Task: estimate the TASK on r²SCAN geometries result for β-Ga2O3 (C2/m) with 8.33% Ta occupancy of the Ga sublattice (N_Ta = 3.2×10²¹ cm⁻³) (periodic array of neutral dopants, site beside 6 O, at the undoped r2SCAN lattice, no spin-orbit coupling) (remark: not checked against measurements; dopant states pin the Fermi level, so the carrier count is an estimate).
Answer: share of the conduction band edge on Ta 19 % and spin splitting of the conduction band edge (minority minus majority) 0.274 eV